DFT results

rutile SnO2 (space group P42/mnm), Sb on Sn's site next to Zn on Sn's site, charge 0, spin 1/2, about Cs symmetry, nucleus: Sn with 6 O at 1.99 to 2.16 Å, 2.16 Å from the atom with the most spin by hybrid DFT (HSE06) (remark: the isotropic part lacks core polarization) => principal ¹¹⁹Sn hyperfine coupling constant of smallest magnitude 107 MHz, intermediate-magnitude principal component of the tin-119 hyperfine interaction 112 MHz, tin-119 hyperfine tensor eigenvalue with the largest absolute value 128 MHz